According to r2SCAN+rVV10, Mn cluster with 6 atoms on W(110) (minimum-energy configuration found, non-reacted with the surface) (remark: this method missed its lab check) has a cluster binding energy per atom vs. separated adatoms on the surface (positive = bound) of 0.27 eV, a dissociation energy for loss of one atom as an isolated adatom of 0.51 eV, a binding energy per atom relative to free atoms (positive = bound) of 3.79 eV, an energy to split into supported clusters of 4 and 2 atoms of 0.72 eV and an energy to split into supported clusters of 3 and 3 atoms of 0.75 eV.

According to ωB97M-V//ωB97X-D3(BJ), the gas-phase dissociative ionization e⁻ + Zr(OMe)4 → Zr(OMe)3 + OCH3⁺ (rearranged) + 2 e⁻ (remark: not checked against measurements) has a thermochemical threshold at 0 K of 11.99 eV.

According to rev-vdW-DF2, Cu substituting for one Ta atom at a depth of 3.3 Å in Si-terminated TaSi₂(101̄2) has a height h of Cu above the top atoms of the bare surface of -3.54 angstrom, a shift of Cu from its lattice site of 0.30 angstrom, a nearest Cu–Si separation of 2.49 angstrom, a nearest Cu–Ta separation of 2.98 angstrom, a q_Bader(Cu) of -0.06 e and a maximum atomic displacement d_max in the host of 0.36 angstrom.

At the DFT (r2SCAN) level, a Ga atom (neighbours O at 1.82, 1.85 and 1.87 Å; nearest metal Zn at 2.88 Å; 1.65 Å from the defect) with the most spin in its sphere at an O vacancy (charge +1; the missing O was bonded to 1 In and 2 Ga; nearest metals Ga at 1.7 Å, In at 2.2 Å, Ga at 2.5 Å, Zn at 3.0 Å and Ga at 3.5 Å) in underdense amorphous InGaZnO₄ of density 5.53 g/cm³ (remark: a learned potential made the glass; it may ionize in a larger cell; this form is never the stable one in HSE06) shows a spin-up minus spin-down s-electron count in the atomic PAW sphere of 0.093 electrons, a p spin population ρp inside the atom's PAW sphere of 0.095 electrons and a d-orbital spin population in the atom's PAW sphere of 0.009 electrons.